Computed values

compound; space group; functional; remark; E_f [eV/atom]
tetragonal ordered ZnGe0.5Si0.5As2; I-42m, #121; optB88-vdW; doubtful: it includes the strain energy of another functional's geometry; -0.1
Ti2Pd3; C2/m; r²SCAN+rVV10; -; -0.6
hexagonal ordered Ti2CGe0.5Sn0.5; P-6m2, #187; PBEsol; -; -0.9
trigonal tin telluride Sn2Te3; P-3m1, #164; MACE-MPA-0 (machine-learned potential); doubtful: it includes the strain energy of another functional's geometry; -0.2
trigonal scandium yttrium gallium nitride ScY3Ga2N6; P3m1, #156; r2SCAN; -; -1.3
monoclinic ordered La2S2Te0.5Se0.5; C2/m, #12; SG4; -; -1.9
trigonal RhK2O2F; P-3m1, #164; SCAN+rVV10; -; -1.9
hexagonal scandium rhodium indium silicide Sc3RhIn3Si2; P-62m, #189; BEEF-vdW; -; -0.5
orthorhombic ordered W0.5Mo0.5Al; Pmmm, #47; PET-OMAD-S (machine-learned potential); -; 0.0
ZrCo2Sb2; I4/mmm; LDA; doubtful: it includes the strain energy of another functional's geometry; 0.0
tetragonal ordered KNa0.5Li0.5Se; P-4m2, #115; PBEsol; -; -1.1
monoclinic silver platinum germanide AgPt7Ge2; Cm, #8; optB88-vdW; -; -0.1
ZnGa2GeO6; P-3m1; r²SCAN+D3(BJ); -; -1.8
orthorhombic ordered ZnS0.5Se0.25Te0.25; Amm2, #38; r²SCAN+rVV10; -; -0.8
MgCd2S3; Immm; LDA; -; -0.9
TiNbRu3Ag; Amm2; PBEsol; -; -0.2
Fe2InB2; Cmmm; r2SCAN; not the ground state; 0.0
rhombohedral lutetium scandium silver selenide Lu2Sc3AgSe8; R3m, #160; HSE06; -; -1.8
Ti2Ge; I4/mmm; PET-OMAD-S (machine-learned potential); -; -0.5
tetragonal calcium zinc selenide CaZn4Se5; I-4m2, #119; PBEsol; -; -0.8
anti-ThCr2Si2-type BiEr2O2; -; PBEsol; -; -2.6
tetragonal barium indium oxide Ba3In2O6; I4/mmm, #139; MACE-MPA-0 (machine-learned potential); -; -2.3
monoclinic SnCdLi2TeSe3; Cm, #8; HSE06; -; -0.8
cubic cesium silver thallium fluoride Cs2AgTlF6; Fm-3m, #225; SevenNet-l3i5+D3(BJ) (machine-learned potential); -; -2.2